KSc₅As₄Te₂ (P3̄m1); r2SCAN; mean surface energy of the equilibrium morphology: 0.53 J/m2; Wulff area ratio A_{hkl}/A_total for the dominant form: 83 %; Wulff shape flatness: 1.18; Wulff shape elongation: 1; equilibrium crystal shape (ECS) sphericity Ψ: 0.84; formation energy of a 5 nm nanoparticle: -1.404 eV per atom
Cs₅NiAs₂ (P3̄m1); r2SCAN; mean surface energy of the equilibrium morphology: 0.11 J/m2; Wulff area ratio A_{hkl}/A_total for the dominant form: 49 %; Wulff shape flatness: 1.86; Wulff shape elongation: 1; formation energy of a 5 nm nanoparticle: -0.308 eV per atom
Nb₃₁C₃₂ (Pm3̄m); PBEsol; mean surface energy of the equilibrium morphology: 1.62 J/m2; Wulff shape flatness: 1; Wulff shape elongation: 1; formation energy of a 5 nm nanoparticle: -0.382 eV per atom
HfSiS (P4/nmm); r2SCAN; mean surface energy of the equilibrium morphology: 0.76 J/m2; Wulff area ratio A_{hkl}/A_total for the dominant form: 63 %; Wulff shape flatness: 3.67; Wulff shape elongation: 1; equilibrium crystal shape (ECS) sphericity Ψ: 0.71; formation energy of a 5 nm nanoparticle: -1.129 eV per atom
Hf3Si4SbTe (Cmcm); r2SCAN; mean surface energy of the equilibrium morphology: 0.65 J/m2; Wulff area ratio A_{hkl}/A_total for the dominant form: 64 %; Wulff shape flatness: 3.84; Wulff shape elongation: 1.05; equilibrium crystal shape (ECS) sphericity Ψ: 0.69; formation energy of a 5 nm nanoparticle: -0.459 eV per atom
Na₄RuH₆ (P4/mnc), face: (0 0 1); r2SCAN+rVV10; mean surface energy of the equilibrium morphology: 0.58 J/m2; Wulff area ratio A_{hkl}/A_total for the dominant form: 72 %; Wulff shape flatness: 1.06; Wulff shape elongation: 1; equilibrium crystal shape (ECS) sphericity Ψ: 0.91; formation energy of a 5 nm nanoparticle: -0.267 eV per atom
SrRuO4 (I41/amd); r2SCAN; mean surface energy of the equilibrium morphology: 0.39 J/m2; Wulff area ratio A_{hkl}/A_total for the dominant form: 67 %; Wulff shape flatness: 1; Wulff shape elongation: 1.74; equilibrium crystal shape (ECS) sphericity Ψ: 0.84; formation energy of a 5 nm nanoparticle: -1.723 eV per atom
Ta₈Se₇S₇ (R3); r2SCAN+rVV10 (remark: with most of the surface rearranged); mean surface energy of the equilibrium morphology: 0.94 J/m2; Wulff area ratio A_{hkl}/A_total for the dominant form: 25 %; Wulff shape flatness: 1.65; Wulff shape elongation: 1; equilibrium crystal shape (ECS) sphericity Ψ: 0.91; formation energy of a 5 nm nanoparticle: -0.923 eV per atom
Mn₆Sn₂C (Fm3̄m), face: (1 0 0); r2SCAN; mean surface energy of the equilibrium morphology: 1.08 J/m2; Wulff shape flatness: 1; Wulff shape elongation: 1; formation energy of a 5 nm nanoparticle: 0.053 eV per atom; contribution of {100} to the surface area of the equilibrium crystal shape (ECS): 4 %
Y₁₅Ge₃₂ (P321); r2SCAN; mean surface energy of the equilibrium morphology: 0.59 J/m2; Wulff area ratio A_{hkl}/A_total for the dominant form: 55 %; Wulff shape flatness: 2.48; Wulff shape elongation: 1; equilibrium crystal shape (ECS) sphericity Ψ: 0.80; formation energy of a 5 nm nanoparticle: -0.487 eV per atom
SnV₂Br₆ (C2/m); r2SCAN+rVV10; mean surface energy of the equilibrium morphology: 0.20 J/m2; Wulff area ratio A_{hkl}/A_total for the dominant form: 72 %; Wulff shape flatness: 1.38; Wulff shape elongation: 2.08; equilibrium crystal shape (ECS) sphericity Ψ: 0.78; formation energy of a 5 nm nanoparticle: -0.996 eV per atom
RbCuSe (Pnma); PBEsol; mean surface energy of the equilibrium morphology: 0.27 J/m2; Wulff area ratio A_{hkl}/A_total for the dominant form: 34 %; Wulff shape flatness: 1.02; Wulff shape elongation: 1.32; equilibrium crystal shape (ECS) sphericity Ψ: 0.92; formation energy of a 5 nm nanoparticle: -0.585 eV per atom
Hf₃Tl₂B₄ (P6̄m2); r2SCAN; mean surface energy of the equilibrium morphology: 0.88 J/m2; Wulff area ratio A_{hkl}/A_total for the dominant form: 69 %; Wulff shape flatness: 4.08; Wulff shape elongation: 1; equilibrium crystal shape (ECS) sphericity Ψ: 0.66; formation energy of a 5 nm nanoparticle: -0.517 eV per atom
K₂HgSe₂ (C2/m); r2SCAN+rVV10; mean surface energy of the equilibrium morphology: 0.25 J/m2; Wulff area ratio A_{hkl}/A_total for the dominant form: 33 %; Wulff shape flatness: 1.19; Wulff shape elongation: 1.06; equilibrium crystal shape (ECS) sphericity Ψ: 0.88; formation energy of a 5 nm nanoparticle: -0.906 eV per atom
HgInP₂ (P4̄m2), face: (0 0 1); r2SCAN+rVV10; mean surface energy of the equilibrium morphology: 0.48 J/m2; Wulff area ratio A_{hkl}/A_total for the dominant form: 43 %; Wulff shape flatness: 1; Wulff shape elongation: 1.07; equilibrium crystal shape (ECS) sphericity Ψ: 0.97; formation energy of a 5 nm nanoparticle: 0.158 eV per atom
RuRh₄Pd₂Hg₃Ga₆ (Pmmm); r2SCAN; mean surface energy of the equilibrium morphology: 0.85 J/m2; Wulff area ratio A_{hkl}/A_total for the dominant form: 47 %; Wulff shape flatness: 2.05; Wulff shape elongation: 1.05; equilibrium crystal shape (ECS) sphericity Ψ: 0.82; formation energy of a 5 nm nanoparticle: -0.398 eV per atom
Mg₂Ti₂C (P3̄m1), face: (0 0 1); r2SCAN; mean surface energy of the equilibrium morphology: 1.36 J/m2; Wulff area ratio A_{hkl}/A_total for the dominant form: 33 %; Wulff shape flatness: 1.51; Wulff shape elongation: 1; equilibrium crystal shape (ECS) sphericity Ψ: 0.88; formation energy of a 5 nm nanoparticle: -0.258 eV per atom
Ca₅Bi₃ (P6₃/mcm); r2SCAN+rVV10; mean surface energy of the equilibrium morphology: 0.71 J/m2; Wulff area ratio A_{hkl}/A_total for the dominant form: 35 %; Wulff shape flatness: 1.3; Wulff shape elongation: 1; equilibrium crystal shape (ECS) sphericity Ψ: 0.95; formation energy of a 5 nm nanoparticle: -0.858 eV per atom
Ra₄TiO₆ (I4/mmm); r2SCAN; mean surface energy of the equilibrium morphology: 0.46 J/m2; Wulff area ratio A_{hkl}/A_total for the dominant form: 48 %; Wulff shape flatness: 1.76; Wulff shape elongation: 1; equilibrium crystal shape (ECS) sphericity Ψ: 0.81; formation energy of a 5 nm nanoparticle: -2.830 eV per atom
Dy2Sn2O7 (Fd-3m); r2SCAN; mean surface energy of the equilibrium morphology: 1.45 J/m2; Wulff shape flatness: 1; Wulff shape elongation: 1; equilibrium crystal shape (ECS) sphericity Ψ: 0.90; formation energy of a 5 nm nanoparticle: -2.716 eV per atom
RbScHf2Se6 (P-31m); r2SCAN+rVV10; mean surface energy of the equilibrium morphology: 0.39 J/m2; Wulff area ratio A_{hkl}/A_total for the dominant form: 43 %; Wulff shape flatness: 2.17; Wulff shape elongation: 1; equilibrium crystal shape (ECS) sphericity Ψ: 0.83; formation energy of a 5 nm nanoparticle: -1.585 eV per atom
Sc4C2SCl (R-3m); r2SCAN; mean surface energy of the equilibrium morphology: 0.88 J/m2; Wulff area ratio A_{hkl}/A_total for the dominant form: 55 %; Wulff shape flatness: 2.03; Wulff shape elongation: 1; equilibrium crystal shape (ECS) sphericity Ψ: 0.79; formation energy of a 5 nm nanoparticle: -1.361 eV per atom
germanium(II) sulfide (GeS) (P2₁3); r2SCAN+rVV10; mean surface energy of the equilibrium morphology: 0.43 J/m2; Wulff shape flatness: 1; Wulff shape elongation: 1; equilibrium crystal shape (ECS) sphericity Ψ: 0.92; formation energy of a 5 nm nanoparticle: -0.154 eV per atom
hafnium silicon selenide (HfSiSe) (P3̄m1); r2SCAN+rVV10; mean surface energy of the equilibrium morphology: 0.37 J/m2; Wulff area ratio A_{hkl}/A_total for the dominant form: 63 %; Wulff shape flatness: 4.09; Wulff shape elongation: 1; equilibrium crystal shape (ECS) sphericity Ψ: 0.67; formation energy of a 5 nm nanoparticle: -0.764 eV per atom